Computed values

| formula | symmetry | system | functional | valence band maximum below the vacuum level [eV] |
|---|---|---|---|---|
| (010) SnSiO4 surface | #65 | 9.8 Å film | HSE06@PBE | 8.33 |
| Zn2AsBr | #160 | free-standing 2D crystal, 1 layer | PBE+D3(BJ) | 4.17 |
| NaGaTe2 | I4/mcm | (101) surface, 10.4 Å film | GGA-PBEsol | 4.95 |
| (010) monoclinic ZnWO4 surface | - | 5.8 Å film | vdW-DF-cx | 7.39 |
| (11-20) Ga2AlP2Sb surface | #156 | 8.1 Å film | PW91 | 4.92 |
| SnGe2SeTe2 | Cm | (010) surface, 4.2 Å film | r²SCAN | 4.59 |
| theta-Al2O3 | C2/m | (110) surface, 11.4 Å film | GGA-PBEsol | 6.58 |
| (110) tetragonal SiS2 surface | #122 | 9.5 Å film | GGA-PBE | 6.76 |